{"compound": "orthorhombic Ba3Sr4O7", "space_group": "Immm, no. 71", "system": "(010) face", "method": "r2SCAN+rVV10", "specific surface energy [J/m2]": 0.63}
{"compound": "orthorhombic NbCo2B4", "space_group": "Immm, no. 71", "system": "(001) face, no spin", "method": "r2SCAN meta-GGA", "specific surface energy [J/m2]": 2.82}
{"compound": "Y4C5", "space_group": "P2/m", "system": "(001) surface", "method": "r2SCAN meta-GGA", "specific surface energy [J/m2]": 1.43}
{"compound": "monoclinic ordered CuIn0.125Ga0.875O2", "space_group": "C2/m, no. 12", "system": "(120) face", "method": "r2SCAN meta-GGA", "specific surface energy [J/m2]": 0.82}
{"compound": "half-Heusler LiMgSb", "space_group": "F-43m", "system": "(111) surface", "method": "r2SCAN+rVV10", "remark": "may be polar", "specific surface energy [J/m2]": 0.65}
{"compound": "monoclinic Zr2NiAs", "space_group": "P2_1/m, no. 11", "system": "(012) face, no spin", "method": "r2SCAN meta-GGA", "specific surface energy [J/m2]": 1.51}
{"compound": "orthorhombic AgInS2", "space_group": "Pna2_1, no. 33", "system": "(110) face", "method": "r2SCAN meta-GGA", "remark": "may be polar", "specific surface energy [J/m2]": 0.46}
{"compound": "orthorhombic Ca3CuAg2", "space_group": "Pnma, no. 62", "system": "(001) face", "method": "r2SCAN+rVV10", "specific surface energy [J/m2]": 0.78}
{"compound": "TlCuTe", "space_group": "P4/nmm", "system": "(102) surface", "method": "r2SCAN+rVV10", "remark": "perhaps lowered by a distortion", "specific surface energy [J/m2]": 0.25}
{"compound": "La5In2", "space_group": "C2/c", "system": "(201) surface", "method": "r2SCAN meta-GGA", "specific surface energy [J/m2]": 0.82}
{"compound": "tetragonal La3Si", "space_group": "P4_2/n, no. 86", "system": "(201) face", "method": "GGA-PBEsol", "specific surface energy [J/m2]": 0.97}
{"compound": "orthorhombic Ce2CoCuGe4", "space_group": "Amm2, no. 38", "system": "(115) face", "method": "r2SCAN+rVV10", "specific surface energy [J/m2]": 1.40}
{"compound": "rhombohedral AgGeAsSe", "space_group": "R3m, no. 160", "system": "(11-20) face", "method": "RPBE", "specific surface energy [J/m2]": 0.15}
{"compound": "jacobsite (MnFe2O4)", "system": "(310) face", "method": "r2SCAN+U+rVV10", "specific surface energy [J/m2]": 1.66}
{"compound": "rhombohedral Zr8C4O3", "space_group": "R-3m, no. 166", "system": "(0001) face", "method": "r2SCAN meta-GGA", "specific surface energy [J/m2]": 1.58}
{"compound": "cubic Sr6NbO8", "space_group": "Fm-3m, no. 225", "system": "(311) face", "method": "r2SCAN meta-GGA", "remark": "may be polar", "specific surface energy [J/m2]": 0.76}
{"compound": "tetragonal Th2Ag", "space_group": "I4/mcm, no. 140", "system": "(211) face", "method": "r2SCAN+rVV10", "specific surface energy [J/m2]": 1.35}
{"compound": "Ir32In15SiB32", "space_group": "C2/m", "system": "(021) surface", "method": "r2SCAN meta-GGA", "specific surface energy [J/m2]": 1.57}
{"compound": "Bi12NiIn3O28", "space_group": "P1", "system": "(11-1) surface", "method": "r2SCAN meta-GGA", "remark": "perhaps lowered by a distortion", "specific surface energy [J/m2]": 0.69}
{"compound": "monoclinic TiV4W", "space_group": "C2/m, no. 12", "system": "(010) face", "method": "r2SCAN meta-GGA", "specific surface energy [J/m2]": 2.61}
{"compound": "monoclinic GaSb15Br48", "space_group": "Cm, no. 8", "system": "(021) face", "method": "r2SCAN+rVV10", "specific surface energy [J/m2]": 0.18}
{"compound": "Cu3SiO4", "space_group": "Cccm", "system": "(110) surface, another cut", "method": "r2SCAN+U+rVV10", "remark": "may be polar", "specific surface energy [J/m2]": 1.42}
{"compound": "triclinic In2SiS3", "space_group": "P-1, no. 2", "system": "(01-1) face", "method": "r2SCAN+rVV10", "specific surface energy [J/m2]": 0.20}
{"compound": "half-Heusler TiNiSn", "space_group": "F-43m", "system": "(210) surface, no spin", "method": "r2SCAN+rVV10", "specific surface energy [J/m2]": 2.39}